Calculated properties

At the r²SCAN level, the recoil ejection of F from the surface of surface obtained by adding 7.2 F atoms per nm² to bare Mo(110) (outermost F atom with 3 F-Mo bonds to the surface, recoil along the outward surface normal, 0.84 nm² cell, 0 K) (remark: this method missed its lab check on differences between elements' cohesive energies) shows a neutral F removal energy at frozen geometry of 5.39 eV.
According to HSE06 on r²SCAN geometries, the recoil ejection of AlF2 from the surface of HF-modified (7.2 nm⁻²) reconstructed a-Al₂O₃ surface with OH (collective outward-normal kick to AlF₂, 1 Al-O and 2 Al-F surface bonds, Al 1.99 Å below the highest atom, 1.11 nm² cell, 0 K) (remark: not checked against measurements; a learned potential made the glass) has a single-point removal energy of neutral AlF₂ with no geometry optimization of 9.43 eV.
According to r²SCAN, the recoil ejection of W from the surface of surface obtained by adding 7.1 H atoms per nm² to bare W(110) (surface-normal outward recoil, W with 10 W-W / 3 W-H bonds to the surface, 1.07 Å below the topmost atom, lateral cell 0.85 nm², 0 K) (remark: this method missed its lab check on differences between elements' cohesive energies; the free atom's calculated spin isn't the real one's) has a neutral W removal energy at frozen geometry of 10.20 eV.
At the HSE06 on r²SCAN geometries level, the recoil ejection of HfCl3 from the surface of amorphous HfO₂ slab, bare before 5.0 HCl per nm² were added (HfCl₃ incl. shared ligands, outward surface-normal kick, 3 Hf-O, 2 Cl-Hf surface bonds, Hf 2.27 Å below the top atom, 1.19 nm² cell, 0 K) (remark: not checked against measurements; a learned potential made the glass) shows a single-point removal energy of neutral HfCl₃ with no geometry optimization of 12.64 eV.